Simulation summary

Formula  Symmetry  Theory  net magnetic moment μ [μ_B/atom]
AuK3  C2/m  r2SCAN+rVV10  0.00
KAgZrSeS2  P21/m  r²SCAN  0.00